Within PBEsol (partly with r²SCAN force constants) + T-matrix and Boltzmann transport, a substitutional aluminum impurity at the silicon site in zincblende GeSi in F-43m, no. 216 (modeled as ordered, charge state q = -1, no phonon scattering by electrons or holes) (remark: the same calculation in r2SCAN missed its lab check on dopants that give free carriers; the change in the bonds probably reaches beyond the atoms calculated; the real, disordered material conducts heat much less well) is found to have a 300 K lattice thermal conductivity at a defect density of 1E17 cm-3 of 109 W/(m·K), a lattice thermal conductivity at 300 K for a defect concentration of 1 × 10¹⁸ cm⁻³ of 108 W/(m·K), a phononic thermal conductivity at 300 K with 1 × 10¹⁹ defects per cubic centimetre of 104 W/(m·K), a phononic thermal conductivity at 300 K with 1 × 10²⁰ defects per cubic centimeter of 81.5 W/(m·K) and a phonon heat conductivity for 1 × 10²¹ defects per cubic centimeter at 300 K of 41.6 W/(m·K).